Computed values

## KBa2NH2 (P-3m1)
r2SCAN+D3 results
energy of formation: -0.6 eV per atom

## Tl3AsTe3 (R3m)
r2SCAN+rVV10 results
energy of formation: -0.2 eV per atom

## CsY(TeO3)2 (P-3)
r2SCAN+rVV10 results
energy of formation: -1.9 eV per atom

## SrLa3GeSe3 (Pm-3m)
DFT (r2SCAN) results
energy of formation: -2.0 eV per atom

## NaAgSe (P4/nmm)
DFT (r2SCAN) results
energy of formation: -0.7 eV per atom

## Li2PdAu (I4/mmm)
DFT (r2SCAN) results
energy of formation: -0.5 eV per atom

## Na2TmTl5 (P4/mmm)
DFT (r2SCAN) results
energy of formation: -0.2 eV per atom

## MgAuIn (F-43m)
DFT (PBE) results
energy of formation: -0.4 eV per atom

## NaAuF2 (R-3m)
DFT (r2SCAN) results
energy of formation: -1.9 eV per atom

## matlockite-type SrIF
DFT (r2SCAN) results
energy of formation: -3.1 eV per atom

## Hf3Mo3SiSb2 (P-62m)
DFT (r2SCAN) results
energy of formation: -0.5 eV per atom

## LiMgGaTeO6 (R3)
hybrid DFT (HSE06) results
energy of formation: -1.8 eV per atom

## YAgCd (P-62m)
DFT (PBEsol) results
energy of formation: -0.4 eV per atom

## CaSnS2 (I41/amd)
r2SCAN+rVV10 results
energy of formation: -1.4 eV per atom

## MgTi2N2 (P-3m1)
DFT (r2SCAN) results
energy of formation: -1.2 eV per atom

## Na2PdAs2 (Cmcm)
r2SCAN+rVV10 results
energy of formation: -0.5 eV per atom

## Ta2Ni3P3 (Amm2)
DFT (PBEsol) results
energy of formation: -0.8 eV per atom

## Zr2Cu2Zn (P4/mbm)
DFT (r2SCAN) results
energy of formation: -0.2 eV per atom

## CsBiF4 (P21)
HSE06+D3 results
energy of formation: -2.6 eV per atom

## ScHfOsAl (F-43m)
DFT (r2SCAN) results
energy of formation: -0.5 eV per atom

## LiSc(CN2)2 (C2/m)
DFT (r2SCAN) results
energy of formation: -0.8 eV per atom

## La2SbN (P4/nmm)
r2SCAN+rVV10 results
energy of formation: -1.6 eV per atom

## K2Ag3BH4 (R3)
r2SCAN+rVV10 results
energy of formation: -0.2 eV per atom

## delta-TaON
HSE06+D3 results
energy of formation: -1.9 eV per atom